DFT results

Task: estimate the DFT-r2SCAN result for the (001) surface of Mo5Al3 (space group I4/mcm) (6.6 Å film).
Answer: N(E) within ~0.2 eV of EF 0.717 states/eV per atom

Q: What does DFT-HSE06 give for neutral interstitial hafnium in RaHfS3 (space group Pm) (calculated in a cell of 30 atoms) (remark: doubtful: the moment doesn't fit the electron count, so bands are partly filled on this k-mesh)?
A: The computed widest band gap in the vicinity of the Fermi level is 0.375 eV, the computed HOMO-LUMO gap is 0.000 eV, the total spin magnetic moment of the cell is 1 μB and the largest single-site spin moment (m_max) is 0.439 μB.

Task: estimate the vdW-DF3-opt2 result for the (10-10) face of Tl2ZrF6 (space group P-3m1) (21.0 Å thick film).
Answer: VBM depth below vacuum 7.58 eV

Q: What does DFT-r2SCAN give for the (11-20) face of HfTi2C2 (space group R-3m) (9.4 Å thick film)?
A: The mean nearest-neighbor separation is 2.083 Å, the film thickness t from the outermost nuclear positions is 7.784 Å and the closest atom–atom distance is 1.962 Å.

Task: estimate the PET-OMat-S (machine-learned potential) result for Sc2ZrNiCu2AlGa2 (space group Amm2).
Answer: bulk modulus K 105 GPa

Q: What does PET-OMAD-S (machine-learned potential) give for In2AlBSb4 (space group Cm) (remark: without LO-TO splitting)?
A: The top zone-centre optical mode is 506 cm^-1.

Q: What does HSEsol give for Ni3AuPb6 (space group C2/m)?
A: The N(E) within ~0.4 eV of EF is 0.392 states/eV per atom.

Q: What does DFT-PBEsol give for Cl substituting for F in LaCrF6 (space group Fm-3m) (1 in 24)?
A: The total spin magnetic moment of the cell is 12 μB and the largest single-site spin moment (m_max) is 2.484 μB.

Task: estimate the DFT (LDA) result for Ga2AlP2Sb (space group Fmmm).
Answer: N(E) within ~0.4 eV of EF 0.495 states/eV per atom

Q: What does SevenNet-l3i5+D3(BJ) (machine-learned potential) give for half-Heusler TiCoAs?
A: The cell volume per atom is 14.4 Å³/atom.

Task: estimate the r2SCAN+rVV10 result for Li substituting for Mg (site 2 of 3) in Mg5RhCu4 (space group P4/mmm) (1 in 20).
Answer: substitutional energy 0.34 eV

Q: What does HISS give for the (11-20) face of trigonal Li2ZrF6 (5.0 Å thick film)?
A: The computed direct band gap is 9.796 eV.